Simulation summary

r²SCAN+rVV10 run on SiO2(101) (α-cristobalite, 4.9 single silanols/nm²), band of the O-H stretch of OH bonded to Si (2 modes per cell) at the reacting site after the step O-MoOCl3* + H → O-MoOCl2* + HCl (earlier: MoOCl4 binds at O-H and loses Cl as HCl), slab model with a cell area of 1.6 nm² (remark: such values missed their lab check in r2SCAN+rVV10; the product may have lower forms) finished: lowest harmonic frequency in the band = 3776 cm-1, highest harmonic frequency in the band = 3787 cm-1
TASK run on interstitial O near the interface of orthorhombic Hf0.5Zr0.5O2(100) on amorphous Al2O3, 4.1 Å into the amorphous Al2O3 from interface 1, bonded to 3 Al at charge 0, bonded to 3 Al at charge -2 (remark: one site in one model; a metastable level in HSE06; its depth differs with its charge; the same calculation in HSE06 missed its lab check) finished: (-1/-2) charge transition level above the VBM of orthorhombic Hf0.5Zr0.5O2 = 0.67 eV